Task: estimate the DFT (r2SCAN) result for LaNi4Ga6 [P-6m2].
Answer: density 7.971 g/cm³, mean distance to the nearest neighbour 2.512 Å, lattice constant a 6.912 Å, lattice constant c 3.988 Å and mean distance from Ni to its 8 nearest neighbours 2.500 Å

Task: estimate the DFT (r2SCAN) result for tetragonal Mn-Ir-Pt-Sn compound Mn2IrPtSn2 [P-4m2, tetragonal].
Answer: density 10.32 g/cm³, mean distance to the nearest neighbour 2.664 Å, mean distance from Pt to its 8 nearest neighbours 2.694 Å and mean distance from Ir to its 8 nearest neighbours 2.661 Å

Q: What does DFT (r2SCAN) give for orthorhombic zirconium titanium silicide (ZrTi3Si2) [Fmm2, orthorhombic]?
A: The density is 4.892 g/cm³, the mean distance to the nearest neighbour is 2.619 Å, the mean distance from Zr to its 15 nearest neighbours is 3.049 Å and the mean distance from Ti to its 15 nearest neighbours is 3.043 Å.

Task: estimate the DFT (PBEsol) result for monoclinic La-Ni-Pd-Zn compound La4NiPd3Zn2 [Cm, monoclinic].
Answer: density 8.239 g/cm³, mean distance to the nearest neighbour 2.753 Å, lattice constant a 7.191 Å, lattice constant b 8.526 Å, lattice constant c 7.170 Å and β of the conventional cell 102.6 °

Q: What does DFT (r2SCAN) give for rhombohedral Hf4Zr3Ti3CuRh [R3m, rhombohedral]?
A: The density is 9.169 g/cm³, the mean distance to the nearest neighbour is 2.724 Å, the lattice constant a is 5.739 Å, the lattice constant c is 24.72 Å, the mean distance from Rh to its 6 nearest neighbours is 2.636 Å and the mean distance from Cu to its 6 nearest neighbours is 2.653 Å.

Q: What does DFT (r2SCAN) give for cubic Hf-Ir-Pt compound Hf12Ir3Pt [Fm-3, cubic]?
A: The density is 15.83 g/cm³, the mean distance to the nearest neighbour is 2.752 Å, the lattice constant a is 10.69 Å, the mean distance from Pt to its 12 nearest neighbours is 3.005 Å and the mean distance from Ir to its 12 nearest neighbours is 2.983 Å.

Q: What does DFT (r2SCAN) give for Mo3WO6 [R3]?
A: The density is 8.936 g/cm³, the mean distance to the nearest neighbour is 2.054 Å, the lattice constant a is 4.644 Å, the lattice constant c is 16.94 Å, the mean distance from Mo to its 6 nearest neighbours is 2.099 Å and the mean distance from W to its 6 nearest neighbours is 2.083 Å.

Task: estimate the hybrid DFT (HSE06) result for triclinic Cs4Se2Te3S [P1, triclinic].
Answer: density 4.107 g/cm³, mean distance to the nearest neighbour 2.931 Å, lattice constant a 7.468 Å, lattice constant b 7.432 Å, lattice constant c 8.630 Å and mean distance from S to its nearest neighbour 2.212 Å